First-principles data

* Al3N2P [P3m1]: SevenNet-l3i5 (machine-learned potential) volume 13.3 Å³/atom
* As$_{4}$MoNb [Cm]: PBEsol volume 17.5 Å³/atom
* rock-salt magnesium selenide: r2SCAN volume 20.4 Å³/atom
* CdZn3O4 [P3m1]: PBEsol volume 12.8 Å³/atom